DFT results

At the r2SCAN on r2SCAN+rVV10 geometries level, a C atom (in C3H9Si; bonded to 3 H and Si; one of 3 alike) of reacted SiHMe3 (split into C3H9Si (on O) and H (on Mo)) on Mo(110), with half a layer of O in threefold hollows (2×1) (coverage 0.89 per nm²) (remark: other products may be lower) shows an initial-state Bader charge of C (no core hole) of -0.77 e, a Bader charge on C in the core-hole state, including the charge of the hole of -1.42 e, a Bader electrons gained by the adsorbate upon core-hole creation (overestimates the charge transfer) of 0.20 and a spread of initial-state C 1s binding-energy shifts over like sites (maximum minus minimum) of 0.14 eV. According to r2SCAN on r2SCAN+rVV10 geometries, a C atom (in C8H11O2Si; bonded to 3 H and O; one of 2 alike) of reacted SiPh(OMe)3 (split into C8H11O2Si (on O) and CH3O (on Si)) on dehydrated a-SiO₂ surface carrying free OH groups (1.4 per nm²) alongside strained, exposed Si atoms (adsorption density 0.69 nm⁻²) (remark: one small patch, and a learned potential made the glass; the surface is metastable, as it has a lower form; other products may be lower) has an initial-state Bader charge of C (no core hole) of 0.48 e, a Bader charge on C in the core-hole state, including the charge of the hole of -0.58 e, a Bader electrons gained by the adsorbate upon core-hole creation (overestimates the charge transfer) of 0.07 and a spread of initial-state C 1s binding-energy shifts over like sites (maximum minus minimum) of 0.11 eV. At the r2SCAN on r2SCAN+rVV10 geometries level, a C atom (in CO; bonded to O, and to Si of the surface) of reacted W(CO)6 (split into C5O5W (on Si) and CO (on Si)) on p(2×2) asymmetric-dimer reconstruction of clean Si(100) (adsorption density 0.85 nm⁻²) (remark: other products may be lower; less sure, as electrons probably drifted into a level that the hole pulls down) shows a Bader charge on C in the core-hole state, including the charge of the hole of -0.03 e and a Bader electrons gained by the adsorbate upon core-hole creation (overestimates the charge transfer) of 0.86. At the r2SCAN on r2SCAN+rVV10 geometries level, a C atom (bonded to N and 2 C; 4.2 Å above the adsorbate-free surface's top heavy atom) of intact adsorbed benzotriazole on pristine TiN (100) facet (adsorption density 0.86 nm⁻²) shows an initial-state Bader charge of C (no core hole) of 0.36 e. At the DFT (r2SCAN) level, the (Hᵢ–C(Si)) defect complex in β-Si₃N₄ [P6₃/m] (charge -3, atom: C with 1 H at 1.07 Å, 2 N at 1.51 to 1.53 Å and 1 Si at 2.00 Å, part of the defect) shows a ground-state partial charge on carbon from Bader analysis of -0.04 e. At the r2SCAN on r2SCAN+rVV10 geometries level, a C atom (bonded to H, 2 C and Zr) of intact adsorbed ZrCp(NMe2)3 on clean α-Al₂O₃(0001) (adsorption density 0.73 nm⁻²) (remark: partly dissociated, with a bond stretched by over 18%; at best metastable, as a reacted form is lower) shows an initial-state Bader charge of C (no core hole) of -0.34 e, a Bader charge on C in the core-hole state, including the charge of the hole of -1.31 e and a Bader electrons gained by the adsorbate upon core-hole creation (overestimates the charge transfer) of 0.15. According to r2SCAN on r2SCAN+rVV10 geometries, a C atom (bonded to 3 H and Pt, and to Ru of the surface; one of 2 alike) of intact adsorbed Pt(MeCp)Me3 on bare Ru(0001) (coverage 0.99 per nm²) (remark: partly dissociated, with a bond stretched by over 18%; at best metastable, as a reacted form is lower) has an initial-state Bader charge of C (no core hole) of -0.20 e, a Bader charge on C in the core-hole state, including the charge of the hole of -1.08 e, a Bader electrons gained by the adsorbate upon core-hole creation (overestimates the charge transfer) of 0.70 and a spread of initial-state C 1s binding-energy shifts over like sites (maximum minus minimum) of 0.07 eV. According to r2SCAN on r2SCAN+rVV10 geometries, a C atom (in C5H7O2; bonded to O and 2 C; one of 2 alike) of reacted acetylacetone (enol) (split into C5H7O2 (on Hf) and H (on O)) on hydroxylated m-HfO₂(1̄11) with terminal and bridging OH coverages of 2.3 and 2.3 nm⁻² (adsorption density 0.76 nm⁻²) (remark: other products may be lower; less sure, as electrons probably drifted into a level that the hole pulls down) has a Bader charge on C in the core-hole state, including the charge of the hole of -0.37 e and a Bader electrons gained by the adsorbate upon core-hole creation (overestimates the charge transfer) of 0.20.